DFT results

Compound, Case, Theory, Remark, Result
atomic I adsorbed on Si/Ti-terminated C54-TiSi2(131) (axes a < b < c), -, optB88-vdW//rev-vdW-DF2, the same calculation in rev-vdW-DF2 missed its lab check, adsorbate binding energy (negative = attractive) -3.24 eV; formation energy referenced to gas-phase HI and H2 -2.16 eV
"CpH adsorbed on bare CoSi2(111), ending in a Si-Co-Si trilayer", "coverage 0.91 per nm², intact", r2SCAN+rVV10, not checked against measurements, "electronic adsorption energy ΔE_ads, exothermic negative -1.55 eV"
Ta(NMe2)5 adsorbed on α-quartz SiO2(0001) with 9.7 geminal silanols per nm², "intact molecule, surface coverage 0.70 nm^-2", HSE06-D3//r2SCAN+rVV10, the same calculation in r2SCAN+rVV10 missed its lab check, "electronic adsorption energy ΔE_ads, exothermic negative -0.76 eV"
TiCl4 on fluorinated α-Al2O3(0001) with 15.3 bridging F/nm², "intact molecule, surface coverage 0.73 nm^-2", HSE06-D3//r2SCAN+rVV10, not checked against measurements, "electronic adsorption energy ΔE_ads, exothermic negative -0.51 eV"
SiCl4 adsorbed on bare anatase TiO2(101), "coverage 0.86 per nm², intact", r2SCAN+rVV10, "not checked against measurements; at best metastable, as a reacted form is lower in r2SCAN+rVV10", "electronic adsorption energy ΔE_ads, exothermic negative -0.66 eV"
"HexSH adsorbed on Ru(0001), with a full layer of H in fcc hollows", "intact molecule, surface coverage 0.99 nm^-2", vdW-DF2, not checked against measurements, "electronic adsorption energy ΔE_ads, exothermic negative -0.68 eV"
"Ti(NMe2)4 adsorbed on hydroxylated hexagonal La2O3(0001), with 10.0 OH per nm²", "intact molecule, surface coverage 0.83 nm^-2", ωB97M-V//r2SCAN+rVV10, "not checked against measurements; one of several forms of this termination; the surface is metastable, as it has a lower form", "electronic adsorption energy ΔE_ads, exothermic negative -1.22 eV"
"GaEt3 adsorbed on TiN(111), with a full layer of O in the places of the next N, and H on one O in three", "intact molecule, surface coverage 1.08 nm^-2", r2SCAN+rVV10, not checked against measurements; an idealized termination, "electronic adsorption energy ΔE_ads, exothermic negative -1.21 eV"